Computed values

Crystal  Space group  Functional  Remark  Result
aluminum tetraoxycarbide  Cmc2₁  DFT-LDA  doubtful  hole effective mass (harmonic mean over directions) 5.151 m₀
TiNi₂Zn  P4/mmm  RPA@r2SCAN  -  formation energy from the elements -0.34 eV atom⁻¹